Calculated properties

PBEsol run on ordered HgS₀.₅Te₀.₅ in R3m, +0.75% strain applied along the [11-20] axis finished: density of electronic states g(E) within roughly 0.2 eV on either side of the Fermi level = 0.073 states/eV per atom
PW91 run on CdEuP₂Zn in P3m1 (remark: doubtful) finished: density of electronic states g(E) within roughly 0.2 eV on either side of the Fermi level = 0.264 states/eV per atom, degree of spin polarisation around EF = 87.96 %